DFT results

Cd in solid solution in tantalum carbide (space group Fm-3m, cubic) (rich limits from the elemental reference phases or the onset of spontaneous vacancy formation, neglecting secondary compound phases) was studied in RPBE on r2SCAN geometries (remark: the same calculation in r2SCAN missed its lab check), where its equilibrium activation energy Q for diffusion via C vacancies in the Ta-rich limit, measured from its lowest-energy site equals 5.50 eV and its equilibrium activation energy Q for diffusion via C vacancies in the C-rich limit, measured from its lowest-energy site equals 6.75 eV.